First-principles data

compound & space group & case & theory & remark & result \\
\hline
low-density a-InGaZnO4 (ρ = 5.24 g/cm³) & - & O atom (bonded to 1 Ga and 2 Zn; to 1 In, 1 Ga and 2 Zn without the defect; 3.09 Å from the defect) at interstitial H (charge -1; as a hydroxyl; nearest metals Zn at 2.4 Å, Zn at 2.5 Å, Zn at 2.6 Å, In at 3.1 Å and Ga at 3.3 Å) & LAK on r2SCAN geometries & such values missed their lab check; a learned potential made the glass; metals trap two of the electrons, and in HSE06 such forms are almost never as stable as charge +1; includes a lasting rearrangement of the glass & oxygen-17 quadrupolar coupling C_Q 4.67 MHz \\
cubic STO & Pm-3m & Ni_Sr & G0W0 from r2SCAN + r2SCAN relaxation energies & less sure for a partly filled d or f shell; the host's gap is unsure; not converged with the cell's size; not checked against measurements & (+2/+1) charge transition level above the VBM 0.46 eV; (+1/0) charge transition level above the VBM 1.56 eV \\
monoclinic hafnia & - & La_Hf–v_O pair, charge 0, spin 1/2, on the O site with 3 Hf at a mean 2.08 Å, about C1 symmetry, nucleus: O with 4 Hf at 2.12 to 2.29 Å, 2.12 Å from the atom with the most spin & PBEsol on HSE06 geometries & - & ¹⁷O hyperfine coupling (A_xx + A_yy + A_zz)/3 -20.0 MHz; b(¹⁷O) in A∥ = a + 2b -2.00 MHz; nuclear quadrupole coupling constant of ¹⁷O -0.96 MHz; Voronoi spin population of the atom 0.016 electrons \\
SiHBr surface species on an MoSi2(112) slab (tetragonal, Si-terminated) & - & - & rev-vdW-DF2 & this method missed its lab check & E_f [SiH4(g)/HBr(g)/H2(g) reference] -1.54 eV \\
gaseous Zn(allyl)Cl & - & name: (allyl)chlorozinc & ωB97M-V//ωB97X-D3(BJ) & - & Zn 4s character of the excess-electron orbital in the relaxed anion 47 %; C 2p character of the excess-electron orbital in the relaxed anion 19 %; Cl 3p character of the excess-electron orbital in the relaxed anion 7 %; proportion of the added electron's orbital lying outside the occupied shells of the free atoms at the optimized anion geometry 22 %; RMS orbital radius of the additional electron in the relaxed negative ion 2.4 Å \\
transition state of the gas-phase reaction Si(CH3)2(N(CH3)2)2 + Si(OCH3)(OSiH3)3 → Si(CH3)2(OCH3)(N(CH3)2) + Si(OSiH3)3(N(CH3)2) & - & singlet path; second reactant: a molecular model of a methoxy group; surface modeled: silica & ωB97X-D3(BJ) & - & incipient Si–N bond distance 1.84 Å; Mayer bond order between the bond-forming Si and N atoms 0.81 \\
the Σ5 (310)[001] symmetric tilt grain boundary in rock-salt ZrN & - & - & r2SCAN & not checked against measurements & work of separation (W_sep) 2.18 J m⁻² \\
sapphire (aluminum oxide) & - & Ga_Al–v_Al pair, charge -3, atom: O with 3 Al at 1.76 to 1.85 Å, 2.1 Å from the defect & r2SCAN & - & ground-state Bader charge of O -1.65 e; O Bader charge variation ΔQ with respect to the perfect lattice 0.03 e \\
dissociative electron attachment to gas-phase Al(NCO)2 producing Al(NCO)⁻ and NCO & - & - & r2SCAN-D4//ωB97X-D3(BJ) & not checked against measurements & E_th (thermochemical, 0 K) 3.05 eV \\
AlN(10-10) with NH2 and H coadsorbed one per site on all first-layer Al and N atoms respectively & - & band of the Al-N stretch of NH2 bonded to Al and Hf (mixed with the motion of the slab's own bonds; one mode per cell) at the reacting site after the step N-H* + Hf(NMe2)4 → N-Hf(NMe2)3* + HNMe2, 0.9 nm² cell & rev-vdW-DF2 & not checked against measurements; the product may have lower forms & infrared intensity I_⊥ (per cell, field perpendicular to the surface plane) 21 km/mol \\
bare ruthenium(0001) & - & (1,3-cyclohexadiene)(p-cymene)ruthenium adsorbed on a full inhibitor layer of aniline (bound by aniline → C6H6N* + ½ H2; 1.9 per nm²), less one molecule per cell,, 1.57 nm² cell & r2SCAN+rVV10 & not checked against measurements; crowded by its periodic images & non-dissociative adsorption energy (negative if bound) -2.71 eV \\
hafnium lead carbide & P63/mmc & r2SCAN structure & PBEsol & - & ballistic conductance per unit area across the (0001) plane 0.269 ×10¹⁵ S/m²; ballistic conductance per unit area across the (10-10) plane 0.655 ×10¹⁵ S/m²; ballistic conductance per unit area across the (11-20) plane 0.657 ×10¹⁵ S/m²; ballistic conductance per unit area across the (10-11) plane 0.649 ×10¹⁵ S/m² \\